We ran r²SCAN on La2Pd3 in Cmce and found that its unscreened Drude plasma frequency ħω_p is 2.76 eV, its minimum unscreened plasma energy over polarizations is 2.34 eV, its lowest plasmon energy is 10.05 eV, its solar absorptance at zero transmittance is 47 %, its fraction of daylight transmitted by a 10-nm-thick film is 29 % and its hyperbolic window width is 0.00 eV.